{"formula": "CHCCHC* dissociation to 2 CHC* on Ru(0001) pre-covered with 3.9 O atoms/nm²", "case": "1.02 nm² of surface per periodic cell", "xc": "rev-vdW-DF2", "remark": "this method missed its lab check on clean surfaces' barriers; the layer rearranges into a higher form than its reference, and a lower one may exist", "Ea from the adsorbed reactant [eV]": 1.54, "reverse reaction barrier with respect to separately adsorbed products [eV]": 1.04, "transition-state destabilization relative to the clean surface, both energies referenced to the gas (positive = less stable) [eV]": 1.09}
{"formula": "SiH3Cl* → SiH3* + Cl* on Mo(111)", "xc": "rev-vdW-DF2", "remark": "this method missed its lab check; it probably has a faster way to split", "Ea from the adsorbed reactant [eV]": 0.05, "apparent activation energy relative to the gas-phase reactant [eV]": -1.88}
{"formula": "the reaction CCC* → C2* + C* on Rh(111)", "xc": "optB88-vdW//rev-vdW-DF2", "remark": "the same calculation in rev-vdW-DF2 missed its lab check; the barrier may be too low, as DFT didn't follow the whole path", "Ea from the adsorbed reactant [eV]": 1.23}